First-principles data

[r2SCAN] Mg2Pd3Sb [C2/m, monoclinic]: unit-cell edge length a = 7.866 Å, b = 4.562 Å, unit cell dimension c = 5.538 Å, density ρ = 8.184 g/cm³, mean distance to the closest neighbouring atom = 2.737 Å, average bond length from Sb to its 8 closest atoms = 2.784 Å
[r2SCAN] Cu5Sn [F-43m, cubic], Zn on the Sn site (Zn_Sn), 1/4 substitution: unit-cell edge length a = 6.819 Å, average of the 16 shortest interatomic distances from the doping site = 2.795 Å, relative change in volume per atom = -1.378 %
[HSE06] MgCd4S3Te2 [I-4m2]: unit-cell edge length a = 4.354 Å, unit cell dimension c = 30.38 Å, density ρ = 4.759 g/cm³, mean distance to the closest neighbouring atom = 2.631 Å, smallest interatomic separation = 2.571 Å
[r2SCAN] Zr3PdZn2 [P4/mmm, tetragonal]: unit-cell edge length a = 3.332 Å, unit cell dimension c = 9.941 Å
[r2SCAN] BaIrGe [P4/nmm, tetragonal], As on the Ge site (As_Ge), 1/16 substitution: unit-cell edge length a = 4.191 Å, unit cell dimension c = 10.03 Å, average of the 4 shortest interatomic distances from the doping site = 2.450 Å, relative change in volume per atom = -0.393 %
[r2SCAN] ZrAu2 [I4/mmm, tetragonal]: unit-cell edge length a = 3.578 Å, unit cell dimension c = 8.791 Å, density ρ = 14.32 g/cm³, mean distance to the closest neighbouring atom = 2.913 Å, smallest interatomic separation = 2.911 Å; vs experiment: a = 3.53 Å (MoSi2 type)
[r2SCAN] Sn3GeSi10 [Cm, monoclinic]: unit-cell edge length a = 13.35 Å, b = 4.002 Å, unit cell dimension c = 12.11 Å
[r2SCAN+rVV10] W2TiMoTe8 [P3m1, trigonal]: unit-cell edge length a = 3.587 Å, unit cell dimension c = 28.26 Å